DFT results

compound	system	method	remark	Cl 2p3/2 BE shift (after adding the work function of the surface without adsorbates, reference: Cl attached to Al in AlCl3 vapor) [eV]
clean Pt(111)	Cl atom (bonded to 3 Pt of the surface) of the adsorbed product of the step AlCl3 → AlCl2* + Cl*, 0.94 nm⁻² coverage	RPBE ΔSCF on r2SCAN+rVV10 geometries	not checked against measurements; the program warned about the relaxation's electronic state; the product may have lower forms	-2.27